Calculated properties

vdW-DF2 predicts that a sheet of SnTe (space group Pnma) (2 layers) has an ionization energy of 4.87 eV.